First-principles data

- O vacancy–N complex near the amorphous Al$_{2}$O$_{3}$/bixbyite In$_{2}$O$_{3}$(001) interface, at a depth of 0.0 Å from interface 1 in bixbyite In$_{2}$O$_{3}$: TASK (remark: one site in one model; shallow levels aren't counted; includes a wider rearrangement of the stack) stable charge state with the Fermi level at the valence band maximum of bixbyite In$_{2}$O$_{3}$ 3 e, stable charge state with the Fermi level at the conduction band minimum of bixbyite In$_{2}$O$_{3}$ -1 e